Calculations on the gas-phase reaction [BH2(OiPr)]2 → 2 BH2(OiPr) with ωB97M(2)//PBE0-D3(BJ) (remark: not checked against measurements) yield a dissociation enthalpy at 298 K of 49.1 kJ/mol.
Calculations on the gas-phase reaction [AlMe2(NMe2)]2 → 2 AlMe2(NMe2) with PBE0-D3(BJ) (remark: not checked against measurements) yield a dissociation enthalpy at 298 K of 229.7 kJ/mol and a reaction entropy at 298 K and 1 bar of 227 J/(mol K).
Calculations on the gas-phase reaction [GaH2Cl]2 → 2 GaH2Cl with ωB97M(2)//PBE0-D3(BJ) (remark: not checked against measurements) yield a dissociation enthalpy at 298 K of 107.1 kJ/mol.
Calculations on the gas-phase reaction [La(NCO)3]2 → 2 La(NCO)3 with ωB97M(2)//PBE0-D3(BJ) (remark: not checked against measurements; the dimer is a loose pair) yield a dissociation enthalpy at 298 K of 301.2 kJ/mol.
Calculations on the gas-phase reaction [LaEt3]2 → 2 LaEt3 with ωB97M(2)//PBE0-D3(BJ) (remark: not checked against measurements) yield a dissociation enthalpy at 298 K of 207.8 kJ/mol.
Calculations on the gas-phase reaction [Nb(NH2)5]2 → 2 Nb(NH2)5 with CCSD(T)//PBE0-D3(BJ) (remark: not checked against measurements) yield a dissociation enthalpy at 298 K of 137.7 kJ/mol.
Calculations on the gas-phase reaction [ZnCl(SH)]2 → 2 ZnCl(SH) with CCSD(T)//PBE0-D3(BJ) (remark: not checked against measurements) yield a dissociation enthalpy at 298 K of 99.1 kJ/mol.
With PBE0-D3(BJ), we obtain for the gas-phase reaction [Sr(OH)2]2 → 2 Sr(OH)2 (remark: not checked against measurements) a dissociation enthalpy at 298 K of 239.3 kJ/mol and a reaction entropy at 298 K and 1 bar of 152 J/(mol K).
With r2SCAN-D4//PBE0-D3(BJ), we obtain for the gas-phase reaction [TaMe5]2 → 2 TaMe5 (remark: not checked against measurements; the dimer is a loose pair) a dissociation enthalpy at 298 K of 9.5 kJ/mol.
Calculations on the gas-phase reaction [ZnH(SH)]2 → 2 ZnH(SH) with PBE0-D3(BJ) (remark: not checked against measurements) yield a dissociation enthalpy at 298 K of 90.7 kJ/mol and a reaction entropy at 298 K and 1 bar of 162 J/(mol K).
With CCSD(T)//PBE0-D3(BJ), we obtain for the gas-phase reaction [GaH2(NEt2)]2 → 2 GaH2(NEt2) (remark: not checked against measurements) a dissociation enthalpy at 298 K of 200.6 kJ/mol.
Calculations on the gas-phase reaction [BCl2(OH)]2 → 2 BCl2(OH) with ωB97M-V//PBE0-D3(BJ) (remark: not checked against measurements; the dimer is a loose pair) yield a dissociation enthalpy at 298 K of 21.5 kJ/mol, a Gibbs energy of reaction at 298 K and 1 bar of -23 kJ/mol, a Gibbs energy of reaction at 500 K and 1 bar of -58 kJ/mol and a Gibbs energy of reaction at 700 K and 1 bar of -93 kJ/mol.
With r2SCAN-D4//PBE0-D3(BJ), we obtain for the gas-phase reaction [Hf(NCO)4]2 → 2 Hf(NCO)4 (remark: not checked against measurements) a dissociation enthalpy at 298 K of 86.6 kJ/mol.
With r2SCAN-D4//PBE0-D3(BJ), we obtain for the gas-phase reaction [TiCl4]2 → 2 TiCl4 (remark: not checked against measurements; the dimer is a loose pair) a dissociation enthalpy at 298 K of 8.5 kJ/mol.
With PBE0-D3(BJ), we obtain for the gas-phase reaction [ScMe3]2 → 2 ScMe3 (remark: not checked against measurements) a dissociation enthalpy at 298 K of 214.3 kJ/mol and a reaction entropy at 298 K and 1 bar of 217 J/(mol K).
With ωB97M-V//PBE0-D3(BJ), we obtain for the gas-phase reaction [Ca(NH2)2]2 → 2 Ca(NH2)2 (remark: not checked against measurements) a dissociation enthalpy at 298 K of 295.1 kJ/mol, a Gibbs energy of reaction at 298 K and 1 bar of 233 kJ/mol, a Gibbs energy of reaction at 500 K and 1 bar of 191 kJ/mol and a Gibbs energy of reaction at 700 K and 1 bar of 151 kJ/mol.
Calculations on the gas-phase reaction [ScPh3]2 → 2 ScPh3 with r2SCAN-D4//PBE0-D3(BJ) (remark: not checked against measurements) yield a dissociation enthalpy at 298 K of 259.7 kJ/mol.
With CCSD(T)//PBE0-D3(BJ), we obtain for the gas-phase reaction [AlCl2Br]2 → 2 AlCl2Br a dissociation enthalpy at 298 K of 124.7 kJ/mol.
Calculations on the gas-phase reaction [CuMe]2 → 2 CuMe with ωB97M-V//PBE0-D3(BJ) (remark: not checked against measurements; unsure, as CCSD(T) disagrees) yield a dissociation enthalpy at 298 K of 103.7 kJ/mol, a Gibbs energy of reaction at 298 K and 1 bar of 68 kJ/mol, a Gibbs energy of reaction at 500 K and 1 bar of 43 kJ/mol and a Gibbs energy of reaction at 700 K and 1 bar of 18 kJ/mol.
Calculations on the gas-phase reaction [ZnMe(OtBu)]2 → 2 ZnMe(OtBu) with CCSD(T)//PBE0-D3(BJ) (remark: not checked against measurements) yield a dissociation enthalpy at 298 K of 176.0 kJ/mol.
With r2SCAN-D4//PBE0-D3(BJ), we obtain for the gas-phase reaction [In(NEt2)3]2 → 2 In(NEt2)3 (remark: not checked against measurements) a dissociation enthalpy at 298 K of 167.4 kJ/mol.
With PBE0-D3(BJ), we obtain for the gas-phase reaction [GaCl2(OtBu)]2 → 2 GaCl2(OtBu) (remark: not checked against measurements) a dissociation enthalpy at 298 K of 240.1 kJ/mol and a reaction entropy at 298 K and 1 bar of 220 J/(mol K).
With PBE0-D3(BJ), we obtain for the gas-phase reaction [Au(iPr-fmd)]2 → 2 Au(iPr-fmd) (iPr-fmd: N,N'-diisopropylformamidinato) (remark: not checked against measurements) a dissociation enthalpy at 298 K of 520.2 kJ/mol and a reaction entropy at 298 K and 1 bar of 255 J/(mol K).
Calculations on the gas-phase reaction [Al(OH)3]2 → 2 Al(OH)3 with ωB97M(2)//PBE0-D3(BJ) (remark: not checked against measurements) yield a dissociation enthalpy at 298 K of 237.4 kJ/mol.
With r2SCAN-D4//PBE0-D3(BJ), we obtain for the gas-phase reaction [BaF2]2 → 2 BaF2 (remark: not checked against measurements) a dissociation enthalpy at 298 K of 226.1 kJ/mol.
Calculations on the gas-phase reaction [InMe2(OMe)]2 → 2 InMe2(OMe) with ωB97M-V//PBE0-D3(BJ) (remark: not checked against measurements) yield a dissociation enthalpy at 298 K of 208.1 kJ/mol, a Gibbs energy of reaction at 298 K and 1 bar of 148 kJ/mol, a Gibbs energy of reaction at 500 K and 1 bar of 107 kJ/mol and a Gibbs energy of reaction at 700 K and 1 bar of 66 kJ/mol.
Calculations on the gas-phase reaction [ZnMe(NEtMe)]2 → 2 ZnMe(NEtMe) with CCSD(T)//PBE0-D3(BJ) (remark: not checked against measurements) yield a dissociation enthalpy at 298 K of 151.8 kJ/mol.
With CCSD(T)//PBE0-D3(BJ), we obtain for the gas-phase reaction [SiH2]2 → 2 SiH2 (remark: not checked against measurements) a dissociation enthalpy at 298 K of 252.1 kJ/mol.
Calculations on the gas-phase reaction Nb2F10 → 2 NbF5 with r2SCAN-D4//PBE0-D3(BJ) (remark: not checked against measurements) yield a dissociation enthalpy at 298 K of 86.5 kJ/mol.
Calculations on the gas-phase reaction [BMe2(OEt)]2 → 2 BMe2(OEt) with CCSD(T)//PBE0-D3(BJ) (remark: not checked against measurements) yield a dissociation enthalpy at 298 K of 31.7 kJ/mol.
Calculations on the gas-phase reaction [AlI3]2 → 2 AlI3 with ωB97M(2)//PBE0-D3(BJ) yield a dissociation enthalpy at 298 K of 101.2 kJ/mol.
With r2SCAN-D4//PBE0-D3(BJ), we obtain for the gas-phase reaction [In(OH)]2 → 2 In(OH) (remark: not checked against measurements) a dissociation enthalpy at 298 K of 158.6 kJ/mol.